Simulation summary

With SCAN, we obtain for rock salt lead(II) selenide (Fm3̄m) (shear strain of +3.6% between the [001] and [110] directions) a strain energy of 2.163 meV per atom and a shearing stress (τ) of 0.660 GPa. Calculations on CdLa₃O (Pm3̄m) (-1% [110] uniaxial strain) with optB88-vdW yield a strain energy of 0.739 meV per atom and a uniaxial stress (+ tensile, − compressive) of -0.944 GPa. Calculations on AgTlGeF₆ (P312) ((0001) plane strained biaxially by -1.5%) with DFT (PBEsol) yield a strain energy of 1.703 meV per atom and an average in-plane stress (σxx + σyy)/2 (tensile > 0) of -1.008 GPa. With PET-OMat-S+D3(BJ) (machine-learned potential), we obtain for BAlAs₂ (Pmm2) (+3% (001) biaxial strain, out-of-plane dimension fixed) a strain energy of 20.66 meV per atom and an average in-plane stress (σxx + σyy)/2 (tensile > 0) of 5.762 GPa. With PET-MAD-S 1.6 (machine-learned potential), we obtain for IrCu₈ (I4/mmm) (+1.5% strain along [110], no Poisson relaxation) a strain energy of 1.611 meV per atom and a uniaxial stress (+ tensile, − compressive) of 2.889 GPa. Calculations on TiTeSe2S2 (P-1) (+3.6% biaxial strain in the (100) plane) with rVV10 yield a strain energy of 13.87 meV per atom and an average in-plane stress (σxx + σyy)/2 (tensile > 0) of 2.317 GPa. Calculations on zinc-blende CdSe (F-43m) (+3% uniaxial strain along [110], other dimensions held) with optB86b-vdW yield a strain energy of 5.656 meV per atom and a uniaxial stress (+ tensile, − compressive) of 2.055 GPa. Calculations on ordered Ge₀.₁₂₅Si₀.₈₇₅ (P4̄m2) (+4.5% (001) biaxial strain, out-of-plane dimension fixed) with DFT-LDA yield a strain energy of 50.27 meV per atom and an average in-plane stress (σxx + σyy)/2 (tensile > 0) of 8.126 GPa. Calculations on ordered Sn₀.₂Si₀.₃Ge₀.₅ (R3m) (shear strain of +1.5% between the [0001] and [11̄00] directions) with PET-OMAD-S (machine-learned potential) yield a strain energy of 0.459 meV per atom and a shearing stress (τ) of 0.391 GPa. Calculations on InAl₃SbAs₃ (P3m1) (+3% (101̄0) biaxial strain, out-of-plane dimension fixed) with DFT-LDA yield a strain energy of 20.37 meV per atom and an average in-plane stress (σxx + σyy)/2 (tensile > 0) of 4.202 GPa. With DFT (PBEsol), we obtain for Cu2ZnSiS2Se2 (Fmm2) (-1% biaxial strain in the (001) plane) a strain energy of 1.173 meV per atom and an average in-plane stress (σxx + σyy)/2 (tensile > 0) of -0.994 GPa. With r2SCAN meta-GGA, we obtain for tetragonal SiS2 (I-42d) (-4.5% uniaxial strain along [001], other dimensions held) a strain energy of 8.465 meV per atom and a uniaxial stress (+ tensile, − compressive) of -2.636 GPa. Calculations on KRbTl₂O₂ (Cm) ((010) plane strained biaxially by -1.6%) with PBEsol+D3 yield a strain energy of 1.988 meV per atom and an average in-plane stress (σxx + σyy)/2 (tensile > 0) of -0.858 GPa. With r2SCAN meta-GGA, we obtain for rhombohedral BaBiO3 (R-3) (+2.25% shear strain between [1-100] and [0001]) (remark: doubtful: the cells may differ in a second way, such as a distortion that only some of them made, so their differences needn't come from the stated change) a strain energy of 0.302 meV per atom and a shearing stress (τ) of 0.799 GPa. With PET-MAD-S 1.6+D3(BJ) (machine-learned potential), we obtain for Ga2BAs3 (I-4m2) (+3% biaxial strain in the (001) plane) a strain energy of 15.70 meV per atom and an average in-plane stress (σxx + σyy)/2 (tensile > 0) of 4.176 GPa. With r²SCAN+D3(BJ)-ATM+SOC, we obtain for Ba4Hf3O10 (I4/mmm) (+1.5% shear strain between [100] and [001]) a strain energy of 0.690 meV per atom and a shearing stress (τ) of 0.959 GPa.